Computed values

Sn2TeS3Cl2 (space group P1) was studied in r2SCAN+rVV10, where its formation energy from the elements equals -0.63 eV per atom.

Within r²SCAN, orthorhombic LiTi3N4 (space group Cmmm) is found to have a formation energy from the elements of -1.72 eV per atom.

orthorhombic Pb3Sn2 (space group Cmcm) was studied in r²SCAN, where its formation energy from the elements equals 0.08 eV per atom.

Ag8Nb9S17F (space group P63mc) was studied in r2SCAN+rVV10, where its formation energy from the elements equals -1.03 eV per atom.

Within r2SCAN+U, InWO4 (space group C2/m) is found to have a formation energy from the elements of -2.02 eV per atom.

Within r2SCAN+rVV10, cubic Cs3BiTe3 (space group P213) is found to have a formation energy from the elements of -0.99 eV per atom.

Within r2SCAN+rVV10, cubic Ti3Ge (space group Pm-3m) is found to have a formation energy from the elements of -0.43 eV per atom.

tetragonal ZnBe4Se5 (space group I-4) was studied in r²SCAN, where its formation energy from the elements equals -0.91 eV per atom.

Within r²SCAN, tetragonal CdAl4P4S (space group I-4) is found to have a formation energy from the elements of -0.71 eV per atom.

Experiment gives As2S3 (phase not stated) a formation enthalpy of -20 kcal/mol, or -0.173 eV/atom (298 K). Within r2SCAN+rVV10, monoclinic diarsenic trisulfide (As2S3) (space group C2) is found to have a formation energy from the elements of -0.16 eV per atom.

Within r2SCAN+rVV10, trigonal lithium gallium telluride (LiGaTe2) (space group P-3m1) is found to have a formation energy from the elements of -0.59 eV per atom.

Within r²SCAN, perovskite MnVO3 (space group Pnma) is found to have a formation energy from the elements of -2.35 eV per atom.

hexagonal La2Zn6Ge3 (space group P-62m) was studied in r²SCAN, where its formation energy from the elements equals -0.51 eV per atom.

monoclinic ordered ZnSnAs1.5P0.5 (space group C2) was studied in r2SCAN+rVV10, where its formation energy from the elements equals -0.25 eV per atom.

Within r²SCAN, CaMgMn2O4 (space group Pc) is found to have a formation energy from the elements of -2.42 eV per atom.

monoclinic Pt6SbS11 (space group P2/m) was studied in r²SCAN, where its formation energy from the elements equals -0.42 eV per atom.